{"compound": "clean (10-10)-oriented GaN surface", "system": "Si atom (in Cl4Si2; bonded to 2 Cl and Si, and to N of the surface; one of 2 alike) of reacted Si2Cl6 (split into Cl4Si2 (on Ga and N) and 2 × Cl (on Ga)), coverage 1.01 × 10¹⁴ cm⁻²", "method": "r2SCAN+rVV10", "remark": "other products may be lower", "length of the shortest silicon–chlorine bond [angstrom]": 2.02, "distance from Si to its farthest bonded Cl neighbor [angstrom]": 2.14, "d(Si–Si) [angstrom]": 2.37, "Si–N bond length to the surface [angstrom]": 1.73, "height above the topmost non-hydrogen atom of the adsorbate-free surface [angstrom]": 1.8}